MACE-MPA-0 (machine-learned potential) run on Ta2TiVC4 (#10), +3% biaxial strain parallel to (001) finished: strain-induced change in total energy = 33.33 meV/atom, average in-plane stress (tensile positive) = 16.41 GPa
MEAM (force field) run on MnCoNi (#156), -3% biaxial strain parallel to (0001) finished: strain-induced change in total energy = 23.15 meV/atom, average in-plane stress (tensile positive) = -11.56 GPa
CHGNet 0.3.0 (machine-learned potential) run on In2SeS, sheet, +1.5% biaxial strain in its plane finished: strain-induced change in total energy = 1.512 meV/atom, avg. in-plane σ2D (tension > 0) = 0.440 N/m
GFN1-xTB (tight binding) run on CoNiSi4 (P4/mmm), +2% biaxial strain in the (001) plane, other dimensions held finished: strain-induced change in total energy = 9.053 meV/atom, average in-plane stress (tensile positive) = 4.805 GPa